Simulation summary

ordered In0.5Ga0.5P0.5As0.5 (space group Cm), +2% [001] uniaxial strain by r2SCAN → computed smallest direct gap 0.420 eV
ordered Cd0.75Zn0.25Se (space group P-43m), in the unit cell of Cd3ZnS4 by HSE06 → computed smallest direct gap 2.128 eV, hole mass (harmonic mean over directions) 0.286 m_e
lithium nitride (space group P6/mmm), under biaxial strain of -2.4% in the (0001) plane by GW (G₀W₀@PBE) → computed smallest direct gap 1.994 eV
C10H8Br2Cl2N2Pt (space group P-1) by HSE06+D3(BJ) → computed smallest direct gap 3.371 eV